{"compound": "a-InGaZnO₄ obtained at a quenching rate of 3 K ps⁻¹", "system": "O atom (bonded to 1 In, 1 Ga and 2 Zn at 1.92 to 2.17 Å), defect-free quenched configuration #1", "method": "LAK on r2SCAN geometries", "remark": "such values missed their lab check; a learned potential made the glass", "¹⁷O quadrupole coupling C_Q (eQV_zz/h) [MHz]": 1.69}
{"compound": "amorphous indium gallium zinc oxide with an atomic ratio of In:Ga:Zn = 1:4:1", "system": "O atom (bonded to 1 In and 3 Ga; to 1 In and 2 Ga without the defect; 3.03 Å from the defect) at an O vacancy holding one H (charge -1; as H on metal; the missing O was bonded to 3 Ga; nearest metals Ga at 1.8 Å, Ga at 2.2 Å, Ga at 2.4 Å, Ga at 2.8 Å and Zn at 3.2 Å)", "method": "LAK on r2SCAN geometries", "remark": "such values missed their lab check; a learned potential made the glass; it may ionize in a larger cell; metals trap two of the electrons, and in HSE06 such forms are almost never as stable as charge +1", "¹⁷O quadrupole coupling C_Q (eQV_zz/h) [MHz]": 4.95}
{"compound": "amorphous In-Ga-Zn oxide (In:Ga:Zn = 5:1:6)", "system": "O atom (bonded to 2 In and 2 Zn; 3.47 Å from the defect) at interstitial H (charge -1; as a hydroxyl; nearest metals Zn at 2.3 Å, In at 2.6 Å, In at 2.8 Å, Zn at 2.9 Å and In at 2.9 Å)", "method": "HSE06 on r2SCAN geometries", "remark": "such values missed their lab check; a learned potential made the glass; it may ionize in a larger cell; metals trap two of the electrons, and in HSE06 such forms are almost never as stable as charge +1", "¹⁷O quadrupole coupling C_Q (eQV_zz/h) [MHz]": 3.19}
{"compound": "amorphous indium gallium zinc oxide with an atomic ratio of In:Ga:Zn = 2:1:1", "system": "O atom (bonded to 2 In and 2 Ga; 3.09 Å from the defect) at an O vacancy (charge 0; the missing O was bonded to 3 In and 1 Zn; nearest metals In at 1.8 Å, In at 2.0 Å, Zn at 2.1 Å, In at 2.6 Å and Ga at 3.3 Å)", "method": "HSE06 on r2SCAN geometries", "remark": "such values missed their lab check; a learned potential made the glass", "¹⁷O quadrupole coupling C_Q (eQV_zz/h) [MHz]": -3.32}
{"compound": "amorphous indium gallium zinc oxide with an atomic ratio of In:Ga:Zn = 2:3:1", "system": "O atom (bonded to 3 Ga at 1.84 to 1.95 Å), defect-free quenched configuration #2", "method": "r2SCAN with semicore states", "remark": "such values missed their lab check; a learned potential made the glass", "¹⁷O quadrupole coupling C_Q (eQV_zz/h) [MHz]": 6.10}
{"compound": "amorphous indium gallium zinc oxide with an atomic ratio of In:Ga:Zn = 3:2:1", "system": "O atom (bonded to 1 In and 2 Ga at 1.88 to 2.13 Å), defect-free quenched configuration #2", "method": "r2SCAN with semicore states", "remark": "such values missed their lab check; a learned potential made the glass", "¹⁷O quadrupole coupling C_Q (eQV_zz/h) [MHz]": 3.56}
{"compound": "amorphous In-Ga-Zn oxide (In:Ga:Zn = 4:2:3)", "system": "O atom (bonded to 2 In and 2 Zn; to 3 In and 1 Zn without the defect; 1.95 Å from the defect) at an O vacancy (charge +2; the missing O was bonded to 2 In and 1 Zn; nearest metals Zn at 2.0 Å, In at 2.4 Å, In at 2.6 Å, In at 3.1 Å and Zn at 3.1 Å)", "method": "HSE06 on r2SCAN geometries", "remark": "such values missed their lab check; a learned potential made the glass", "¹⁷O quadrupole coupling C_Q (eQV_zz/h) [MHz]": 2.20}
{"compound": "amorphous indium gallium zinc oxide with an atomic ratio of In:Ga:Zn = 4:1:1", "system": "O atom (bonded to 3 In and 1 Zn; 3.35 Å from the defect) at an O vacancy holding one H (charge +1; as H on metal; the missing O was bonded to 1 In and 2 Ga; nearest metals Ga at 1.8 Å, In at 2.3 Å, Ga at 2.7 Å, In at 3.6 Å and In at 3.6 Å)", "method": "LAK on r2SCAN geometries", "remark": "such values missed their lab check; a learned potential made the glass; the sign means little, as η is near 1", "¹⁷O quadrupole coupling C_Q (eQV_zz/h) [MHz]": 2.90}